Calculated properties

According to SCAN, CrPdOSe (Pm, No. 6) (remark: doubtful: it includes the strain energy of another functional's geometry) has a formation energy of -0.9 eV per atom.
According to DFT (PBEsol), TaP (P-62m) has a formation energy of -0.4 eV per atom.
At the DFT (PBEsol) level, Pd3AuCu4 (Pmm2) shows a formation energy of -0.1 eV per atom.
According to MACE-MPA-0 (machine-learned potential), MoSn2Se6 (C2/m) (remark: doubtful: it includes the strain energy of another functional's geometry) has a formation energy of -0.3 eV per atom.
At the DFT (PBE) level, cubic perovskite BiFeO₃ shows a formation energy of -1.1 eV per atom.
Experimentally, HfC (Fm-3m) has a formation enthalpy of -230.3 kJ/mol, or -1.193 eV/atom (B1, 298 K). At the DFT (LDA) level, B1 HfC shows a formation energy of -1.1 eV per atom.
According to r²SCAN+rVV10, CuAuSn₆Bi₂ (C2, No. 5) has a formation energy of 0.1 eV per atom.
According to DFT (PBEsol), ordered Ru₃Ge₀.₅Sn₀.₅ (R3̄m, No. 166) has a formation energy of 0.2 eV per atom.
At the DFT (PBEsol) level, BaFe2SnO6 (P4/mmm) shows a formation energy of -1.6 eV per atom.
According to DFT (PBEsol), Sn₂GeSiO₈ (C2, No. 5) has a formation energy of -1.8 eV per atom.
At the DFT (PBE) level, TaSnSe₄ (P3̄m1, No. 164) (remark: doubtful: it includes the strain energy of another functional's geometry) shows a formation energy of -0.5 eV per atom.
According to PW91, a two-dimensional (2D) nanosheet of AlN has a formation energy of -0.9 eV per atom.
At the PET-OMat-S (machine-learned potential) level, In₂Ga₂As₃Sb (P3m1, No. 156) shows a formation energy of -0.2 eV per atom.
According to PBE+D4, NaLiS2 (P-6m2) (remark: doubtful: it includes the strain energy of another functional's geometry) has a formation energy of -1.0 eV per atom.
According to PBE+U, RbCdCoF5 (Imma) has a formation energy of -2.5 eV per atom.
At the MACE-MPA-0 (machine-learned potential) level, AuSbZr₂O₆ (P4/mmm, No. 123) shows a formation energy of -2.1 eV per atom.
According to DFT (PBE), Er₄Co₃Ga₈Sn₈ (P4/mmm, No. 123) has a formation energy of -0.3 eV per atom.
According to DFT (PBEsol), A15 Ti₃Sb has a formation energy of -0.4 eV per atom.
According to DFT (LDA), SiNbAlC (P3̄m1, No. 164) has a formation energy of -0.1 eV per atom.
According to PET-OMat-S (machine-learned potential), PtNiSi2 (Pmc21) has a formation energy of -0.6 eV per atom.
According to MACE-MPA-0 (machine-learned potential), WCoSi₂ (P4/mmm, No. 123) has a formation energy of -0.2 eV per atom.
According to RPBE, W3MoO12 (P4) (remark: doubtful: it includes the strain energy of another functional's geometry) has a formation energy of -2.0 eV per atom.
According to DFT (PBEsol), Zr2Zn (I4/mmm) has a formation energy of -0.2 eV per atom.
At the DFT (LDA) level, SiSSe (P3m1) shows a formation energy of -0.6 eV per atom.